Calculated properties

amorphous Si3N4 with 4.3 NH2 and 4.3 NH per nm², reaction N-H* + GeCl4 → N-GeCl3* + HCl, 1.16 nm² cell, gas at 10 Pa; transition-state theory on ωB97M-V//r2SCAN+rVV10 (remark: r2SCAN+rVV10 missed its lab check on sticking probabilities; includes a surface proton's move; its edge-sharing tetrahedra may be unusually reactive; one patch of a glass that a learned potential made; the adsorbed by-product has given its proton to another atom; the slab has a lower form); log10 of the site-normalized net reaction rate in s⁻¹ at 150 °C, with competing channels neglected 1.5; log10 of the site-normalized net reaction rate in s⁻¹ at 250 °C, with competing channels neglected 1.1; log10 of the site-normalized net reaction rate in s⁻¹ at 350 °C, with competing channels neglected 0.7; log10 of the site-normalized net reaction rate in s⁻¹ at 450 °C, with competing channels neglected 0.5
bare TiN(100), reaction [C4H7O]* + Ru(dmbd)(CO)3 → [C4H7O]Ru(dmbd)(CO)2* + CO (Ru(dmbd)(CO)3 = tricarbonyl(2,3-dimethylbutadiene)ruthenium) at a full inhibitor layer of butanal (bound by butanal → C4H7O* + ½ H2; 5.6 per nm²), 1.78 nm² cell, gas at 10 Pa; transition-state theory on r2SCAN+rVV10 (remark: not checked against measurements; a spectator ligand has slipped on or left its metal; with estimated vibrations); log10 of the site-normalized net reaction rate in s⁻¹ at 150 °C, with competing channels neglected -32.6; log10 of the site-normalized net reaction rate in s⁻¹ at 250 °C, with competing channels neglected -27.0; log10 of the site-normalized net reaction rate in s⁻¹ at 350 °C, with competing channels neglected -23.2
bare Mo(110), reaction [C5H14NSi]* + Ru(EtCp)2 → EtCp* + [C5H14NSi]Ru(EtCp)* (Ru(EtCp)2 = bis(ethylcyclopentadienyl)ruthenium) at a full inhibitor layer of (dimethylamino)trimethylsilane (bound by SiMe3(NMe2) → SiC5H14N* + ½ H2; 2.0 per nm²), 1.54 nm² cell, gas at 10 Pa; transition-state theory on r2SCAN+rVV10 (remark: not checked against measurements; from a constrained structure, not a true saddle; the final products' energy is unknown; with estimated vibrations); log10 of the site-normalized net reaction rate in s⁻¹ at 150 °C, with competing channels neglected -42.9; log10 of the site-normalized net reaction rate in s⁻¹ at 250 °C, with competing channels neglected -35.0; log10 of the site-normalized net reaction rate in s⁻¹ at 350 °C, with competing channels neglected -29.6
amorphous HfO2 with 6.7×10¹⁴ OH/cm², reaction OH* + MeSH → SMe* + H2O (MeSH = methanethiol), 1.19 nm² cell, gas at 10 Pa; transition-state theory on HSE06-D3(BJ)//r2SCAN+rVV10 (remark: r2SCAN+rVV10 missed its lab check on sticking probabilities; an unconfirmed saddle; one patch of a glass that a learned potential made; the product isn't quite the equation's; the saddle may be that of another motion; with estimated vibrations); log10 of the site-normalized net reaction rate in s⁻¹ at 150 °C, with competing channels neglected 3.7; log10 of the site-normalized net reaction rate in s⁻¹ at 250 °C, with competing channels neglected 3.7; log10 of the site-normalized net reaction rate in s⁻¹ at 350 °C, with competing channels neglected 3.5; log10 of the site-normalized net reaction rate in s⁻¹ at 450 °C, with competing channels neglected 3.2
bare Ru(0001) surface, reaction Hf(OtBu)4 → Hf(OtBu)3* + OtBu* (Hf(OtBu)4 = tetrakis(tert-butoxo)hafnium) at a full inhibitor layer of (dimethylamino)trimethylsilane (bound by SiMe3(NMe2) → SiC5H14N* + ½ H2; 1.9 per nm²), less one molecule per cell,, 1.57 nm² cell, gas at 10 Pa; transition-state theory on optB88-vdW//r2SCAN+rVV10 (remark: not checked against measurements; an unconfirmed saddle; the product can fall back, so it assumes a further step that takes 1 s; with estimated vibrations); log10 of the site-normalized net reaction rate in s⁻¹ at 150 °C, with competing channels neglected -13.5; log10 of the site-normalized net reaction rate in s⁻¹ at 250 °C, with competing channels neglected -14.1; log10 of the site-normalized net reaction rate in s⁻¹ at 350 °C, with competing channels neglected -14.6
amorphous Al2O3 with 7.2 OH per nm², reaction [C5H7O2]* + Hf(NMe2)4 → NMe2* + [C5H7O2]Hf(NMe2)3* (Hf(NMe2)4 = tetrakis(dimethylamido)hafnium) at a full inhibitor layer of acetylacetone (enol) (bound by Hacac + OH* → C5H7O2* + H2O; 3.6 per nm²), 1.11 nm² cell, gas at 10 Pa; transition-state theory on r2SCAN+rVV10 (remark: not checked against measurements; a higher saddle may lie on the way; from a constrained structure, not a true saddle; one patch of a glass that a learned potential made; the product can fall back, so it assumes a further step that takes 1 s; the slab has a lower form; with estimated vibrations); log10 of the site-normalized net reaction rate in s⁻¹ at 150 °C, with competing channels neglected -21.6; log10 of the site-normalized net reaction rate in s⁻¹ at 250 °C, with competing channels neglected -21.0; log10 of the site-normalized net reaction rate in s⁻¹ at 350 °C, with competing channels neglected -20.6
amorphous SiO2 with 4.1×10¹⁴ OH/cm², reaction O-H* + Ru(dmbd)(CO)3 → O-Ru(CO)3(dmbd·H)* (Ru(dmbd)(CO)3 = tricarbonyl(2,3-dimethylbutadiene)ruthenium) at a full inhibitor layer of trimethoxy(propyl)silane (bound by Si(nPr)(OMe)3 + H* → SiC5H13O2* + CH4O; 2.8 per nm²), 1.45 nm² cell, gas at 10 Pa; transition-state theory on optB88-vdW//r2SCAN+rVV10 (remark: not checked against measurements; from a constrained structure, not a true saddle; one patch of a glass that a learned potential made; the final products' energy is unknown; the slab has a lower form; with estimated vibrations); log10 of the site-normalized net reaction rate in s⁻¹ at 150 °C, with competing channels neglected -60.6; log10 of the site-normalized net reaction rate in s⁻¹ at 250 °C, with competing channels neglected -49.7; log10 of the site-normalized net reaction rate in s⁻¹ at 350 °C, with competing channels neglected -42.2
amorphous WO3, OH coverage 4.1 nm⁻² (native WOx model), reaction Mo(CO)6 → Mo(CO)5* + CO, 1.46 nm² cell, gas at 10 Pa; transition-state theory on optB88-vdW//r2SCAN+rVV10 (remark: r2SCAN+rVV10 missed its lab check on sticking probabilities; an approximate top, which may be no true saddle; one patch of a glass that a learned potential made); log10 of the site-normalized net reaction rate in s⁻¹ at 150 °C, with competing channels neglected -6.1; log10 of the site-normalized net reaction rate in s⁻¹ at 250 °C, with competing channels neglected -4.9; log10 of the site-normalized net reaction rate in s⁻¹ at 350 °C, with competing channels neglected -4.1; log10 of the site-normalized net reaction rate in s⁻¹ at 450 °C, with competing channels neglected -3.4
bare Cu(111) surface, reaction HfCp(NMe2)3 → Hf(C5H5)(NMe2)2* + NMe2* (HfCp(NMe2)3 = (cyclopentadienyl)tris(dimethylamido)hafnium), 0.88 nm² cell, gas at 10 Pa; transition-state theory on r2SCAN+rVV10 (remark: this method missed its lab check on sticking probabilities; crowded by its periodic images; the product can fall back, so it assumes a further step that takes 1 s); log10 of the site-normalized net reaction rate in s⁻¹ at 150 °C, with competing channels neglected -2.1; log10 of the site-normalized net reaction rate in s⁻¹ at 250 °C, with competing channels neglected -5.0; log10 of the site-normalized net reaction rate in s⁻¹ at 350 °C, with competing channels neglected -7.0; log10 of the site-normalized net reaction rate in s⁻¹ at 450 °C, with competing channels neglected -8.3
amorphous TiO2 with 4.1 OH per nm², reaction C4H9S* + H* → BuSH at a full inhibitor layer of butanethiol (bound by BuSH + OH* → C4H9S* + H2O; 2.7 per nm²), 1.46 nm² cell; transition-state theory on r2SCAN+rVV10 (remark: this method missed its lab check on layers' densities and losses; a higher saddle may lie on the way; one patch of a glass that a learned potential made; the loss may only thin the layer; the reference surface relaxed to a lower form); log10 of the site-normalized net reaction rate in s⁻¹ at 150 °C, with competing channels neglected 3.9; log10 of the site-normalized net reaction rate in s⁻¹ at 250 °C, with competing channels neglected 5.6; log10 of the site-normalized net reaction rate in s⁻¹ at 350 °C, with competing channels neglected 6.7; log10 of the site-normalized net reaction rate in s⁻¹ at 450 °C, with competing channels neglected 7.6
bare tetragonal W2N(001), of the β-Mo2N type, reaction aniline → NHPh* + H* (by N-H scission, on the surface's metal atoms), 1.46 nm² cell, gas at 10 Pa; transition-state theory on optB88-vdW//r2SCAN+rVV10 (remark: r2SCAN+rVV10 missed its lab check on sticking probabilities; assumes that the H is carried off; its electronic state is in doubt; the slab has a lower form; with estimated vibrations); log10 of the site-normalized net reaction rate in s⁻¹ at 150 °C, with competing channels neglected 1.9; log10 of the site-normalized net reaction rate in s⁻¹ at 250 °C, with competing channels neglected 3.8; log10 of the site-normalized net reaction rate in s⁻¹ at 350 °C, with competing channels neglected 4.3; log10 of the site-normalized net reaction rate in s⁻¹ at 450 °C, with competing channels neglected 4.3
bare W(110) surface, reaction [S]* + HfCp(OMe)3 → OMe* + [S]Hf(C5H5)(OMe)2 (HfCp(OMe)3 = (cyclopentadienyl)trimethoxohafnium) at a full inhibitor layer of butanethiol (bound by BuSH → C4H9* + S* + ½ H2; 2.7 per nm²), 1.48 nm² cell, gas at 10 Pa; transition-state theory on r2SCAN+rVV10 (remark: not checked against measurements; no saddle was found; the products lie above the transition state; with estimated vibrations); log10 of the site-normalized net reaction rate in s⁻¹ at 150 °C, with competing channels neglected -49.1; log10 of the site-normalized net reaction rate in s⁻¹ at 250 °C, with competing channels neglected -39.1; log10 of the site-normalized net reaction rate in s⁻¹ at 350 °C, with competing channels neglected -32.3
bare Pt(111) surface, reaction BuPO3H2 → O2P(OH)Bu* + H* (by O-H scission; BuPO3H2 = butylphosphonic acid), 1.07 nm² cell, gas at 10 Pa; transition-state theory on rev-vdW-DF2//r2SCAN+rVV10 (remark: this method missed its lab check on sticking probabilities; assumes that the H is carried off; its electronic state is in doubt); log10 of the site-normalized net reaction rate in s⁻¹ at 150 °C, with competing channels neglected 4.3; log10 of the site-normalized net reaction rate in s⁻¹ at 250 °C, with competing channels neglected 4.1; log10 of the site-normalized net reaction rate in s⁻¹ at 350 °C, with competing channels neglected 3.3; log10 of the site-normalized net reaction rate in s⁻¹ at 450 °C, with competing channels neglected 2.6
AlN(0001), with NH2 on three in four of the top Al atoms and NH3 on the rest, carrying the product of N-H* + Mo(NtBu)2(NMe2)2 → N-Mo(NtBu)2(NMe2)* + HNMe2, reaction Mo(NtBu)2(NMe2)* + H2 → MoH(NtBu)(NHtBu)(NMe2)*, 1.00 nm² cell, gas at 10 Pa; transition-state theory on rev-vdW-DF2//r2SCAN+rVV10 (remark: not checked against measurements; the polar slab has an unscreened field; the precursor's own reaction is doubtful; the product can fall back, so it assumes a further step that takes 1 s; with estimated vibrations); log10 of the site-normalized net reaction rate in s⁻¹ at 150 °C, with competing channels neglected -20.4; log10 of the site-normalized net reaction rate in s⁻¹ at 250 °C, with competing channels neglected -18.7; log10 of the site-normalized net reaction rate in s⁻¹ at 350 °C, with competing channels neglected -17.6; log10 of the site-normalized net reaction rate in s⁻¹ at 450 °C, with competing channels neglected -16.8
H-terminated Si(100)-(2×1), one H per surface dimer atom, reaction Si-H* + MoCl5 → Si-MoCl4* + HCl at a full inhibitor layer of butylphosphonic acid (bound by BuPO3H2 + H* → PC4H10O3* + H2; 5.1 per nm²), 1.18 nm² cell, gas at 10 Pa; transition-state theory on HSE06-D3(BJ)//r2SCAN+rVV10 (remark: not checked against measurements; a surface atom is drawn up, over an unknown barrier; from a constrained structure, not a true saddle; its electronic state is in doubt; other bonds change too; the final products' energy is unknown; with estimated vibrations); log10 of the site-normalized net reaction rate in s⁻¹ at 250 °C, with competing channels neglected -31.8; log10 of the site-normalized net reaction rate in s⁻¹ at 400 °C, with competing channels neglected -24.8; log10 of the site-normalized net reaction rate in s⁻¹ at 550 °C, with competing channels neglected -20.2
hydroxylated monoclinic ZrO2(-111), with 4.5 bridging OH per nm², reaction Ru(dmbd)(CO)3 → RuC9H10O3* (in which its C bonds to the surface's O; Ru(dmbd)(CO)3 = tricarbonyl(2,3-dimethylbutadiene)ruthenium), 1.33 nm² cell, gas at 10 Pa; transition-state theory on optB88-vdW//r2SCAN+rVV10 (remark: r2SCAN+rVV10 missed its lab check on sticking probabilities; the product can fall back, so it assumes a further step that takes 1 s; with estimated vibrations); log10 of the site-normalized net reaction rate in s⁻¹ at 150 °C, with competing channels neglected -9.4; log10 of the site-normalized net reaction rate in s⁻¹ at 250 °C, with competing channels neglected -10.7; log10 of the site-normalized net reaction rate in s⁻¹ at 350 °C, with competing channels neglected -11.6; log10 of the site-normalized net reaction rate in s⁻¹ at 450 °C, with competing channels neglected -12.3
bare WC(0001), ending in W, reaction MoCl5 → MoCl4* + Cl* at a full inhibitor layer of aniline (bound by aniline → C6H6N* + ½ H2; 3.4 per nm²), 0.88 nm² cell, gas at 10 Pa; transition-state theory on r2SCAN+rVV10 (remark: not checked against measurements; each molecule is taken to wait as the bound ion; from a constrained structure, not a true saddle; other bonds change too; the adsorbed precursor is ionized, so this holds only at about one per cell; the top may be a constrained point on the way into the layer; with estimated vibrations); log10 of the site-normalized net reaction rate in s⁻¹ at 250 °C, with competing channels neglected 2.2; log10 of the site-normalized net reaction rate in s⁻¹ at 400 °C, with competing channels neglected 3.8; log10 of the site-normalized net reaction rate in s⁻¹ at 550 °C, with competing channels neglected 4.0
amorphous MoO3 slab with a surface OH density of 4.1 per nm², modeling the native oxide on molybdenum, reaction Ru(tmm)(CO)3 → Ru(tmm)(CO)2* + CO (Ru(tmm)(CO)3 = tricarbonyl(trimethylenemethane)ruthenium) at a full inhibitor layer of (dimethylamino)trimethylsilane (bound by SiMe3(NMe2) + H* → SiC3H9* + C2H7N; 2.7 per nm²), 1.46 nm² cell, gas at 10 Pa; transition-state theory on HSE06-D3(BJ)//r2SCAN+rVV10 (remark: not checked against measurements; one patch of a glass that a learned potential made; with estimated vibrations); log10 of the site-normalized net reaction rate in s⁻¹ at 150 °C, with competing channels neglected -18.6; log10 of the site-normalized net reaction rate in s⁻¹ at 250 °C, with competing channels neglected -15.1; log10 of the site-normalized net reaction rate in s⁻¹ at 350 °C, with competing channels neglected -12.7